First-principles data

Al-doped a-Ti0.50(Si,Ge)0.50/Si0.5Ge0.5 contact sample 14 (dopant on Si site 1, plane 4, coordination: 2 Ge + 2 Si) by DFT-r2SCAN -> volume added by the dopant 2.22 Å³, energy left once the dopant is taken out 0.00037 eV, volume change left once the dopant is taken out, in size 0.14 Å³
Sb-for-Si substitution at plane 5, site 1 (4-fold coordinated by Si) in a-Pt0.50Si0.50-on-Si contact sample 1 by DFT-r2SCAN -> volume added by the dopant 7.55 Å³, energy left once the dopant is taken out 0.00074 eV, volume change left once the dopant is taken out, in size 0.22 Å³
phosphorus dopant replacing silicon at film site 11, next to 8 Ti and 1 Si atoms, in sample 14 of an amorphous Ti0.50Si0.50 contact to silicon by DFT-r2SCAN -> volume added by the dopant -1.52 Å³, energy left once the dopant is taken out -0.00031 eV, volume change left once the dopant is taken out, in size 0.041 Å³
Sn-for-Si substitution at plane 3, site 1 (4-fold coordinated by Si) in a-Mo0.33Si0.67-on-Si contact sample 2 by DFT-r2SCAN -> volume added by the dopant 7.58 Å³, energy left once the dopant is taken out -0.0010 eV, volume change left once the dopant is taken out, in size 0.63 Å³
tin dopant replacing silicon at film site 4, next to 7 Ti and 3 Si atoms, in sample 3 of an amorphous Ti0.50Si0.50 contact to silicon by DFT-r2SCAN -> volume added by the dopant 8.83 Å³, energy left once the dopant is taken out 0.0028 eV, volume change left once the dopant is taken out, in size 0.15 Å³
As for Si in plane 3 (site 2, with 2 Ge and 2 Si as neighbours) at a contact of amorphous Ti0.50(Si,Ge)0.50 on Si0.5Ge0.5, sample 12 by DFT-r2SCAN -> volume added by the dopant 3.01 Å³, energy left once the dopant is taken out 0.0019 eV, volume change left once the dopant is taken out, in size 0.23 Å³
sample 7 of the interface between amorphous Ti0.50(Si,Ge)0.50 and the underlying Si0.5Ge0.5 with P-for-Ge substitution in the film (site 3, adjacent to 1 Ti and 3 Si) by DFT-r2SCAN -> volume added by the dopant -5.46 Å³, energy left once the dopant is taken out -9e-05 eV, volume change left once the dopant is taken out, in size 0.13 Å³
Se-doped a-Ti0.33(Si,Ge)0.67/Si0.5Ge0.5 contact sample 4 (dopant on Si site 2, plane 3, coordination: 1 Ge + 3 Si) by DFT-r2SCAN -> volume added by the dopant 12.4 Å³, energy left once the dopant is taken out 0.0012 eV, volume change left once the dopant is taken out, in size 0.12 Å³
Se for Ge in the film (site 7, with 4 Ti and 1 Ge as neighbours) at a contact of amorphous Ti0.50Ge0.50 on Ge, sample 2 by DFT-r2SCAN -> volume added by the dopant -0.153 Å³, energy left once the dopant is taken out 0.0019 eV, volume change left once the dopant is taken out, in size 0.17 Å³
B for Si in the film (site 8, with 7 Ti and 1 Si as neighbours) at a contact of amorphous Ti0.50Si0.50 on Si, sample 1 by DFT-r2SCAN -> volume added by the dopant -6.39 Å³, energy left once the dopant is taken out 0.00040 eV, volume change left once the dopant is taken out, in size 0.25 Å³
gallium dopant replacing germanium at site 3 of atomic plane 4 (coordinated by 1 Ge and 3 Si) at the interface between Si0.5Ge0.5 and amorphous Ti0.50(Si,Ge)0.50, sample 4 by DFT-r2SCAN -> volume added by the dopant -2.17 Å³, energy left once the dopant is taken out 0.0012 eV, volume change left once the dopant is taken out, in size 0.94 Å³
B-for-Si substitution at plane 2, site 4 (4-fold coordinated by Si) in a-Pt0.50Si0.50-on-Si contact sample 2 by DFT-r2SCAN -> volume added by the dopant -11.7 Å³, energy left once the dopant is taken out 0.00093 eV, volume change left once the dopant is taken out, in size 0.033 Å³
amorphous Ti0.33(Si,Ge)0.67 contact on Si0.5Ge0.5 (sample 4) with the Ge atom at site 4 of layer 3 (coordinated to 1 Ti, 1 Ge and 3 Si) replaced by Sb by DFT-r2SCAN -> volume added by the dopant 4.55 Å³, energy left once the dopant is taken out 0.0016 eV, volume change left once the dopant is taken out, in size 0.17 Å³
sulfur impurity occupying silicon site 5 in plane 3, surrounded by 4 Si, at an amorphous Ti0.50Si0.50 contact on silicon (wide sample 7) by DFT-r2SCAN -> volume added by the dopant 4.53 Å³, energy left once the dopant is taken out 0.0029 eV, volume change left once the dopant is taken out, in size 0.079 Å³
P at film void site 2 (neighbors Ni ×1, Si ×6) in a-Ni0.50Si0.50/Si contact stack sample #3 by DFT-r2SCAN -> volume added by the dopant 11.1 Å³, energy left once the dopant is taken out 0.00075 eV, volume change left once the dopant is taken out, in size 0.19 Å³
substitutional Sn on the Si site (site 1, 4 Ti and 3 Ge neighbors) in the amorphous Ti0.62(Si,Ge)0.38 contact film on Si0.5Ge0.5 (sample 3) by DFT-r2SCAN -> volume added by the dopant 7.44 Å³, energy left once the dopant is taken out 0.00050 eV, volume change left once the dopant is taken out, in size 0.072 Å³